Calculated properties

TPSSh gives BSi2P (space group I-42d, no. 122) a calculated maximum gap around the Fermi energy of 0.868 eV and a calculated occupied-unoccupied gap of 0.868 eV.
MACE-MPA-0 (machine-learned potential) gives PdPtLa2AsP (space group Cm, no. 8) a polycrystalline transverse sound velocity of 2.041 km/s and a θ_D^el of 243.1 K.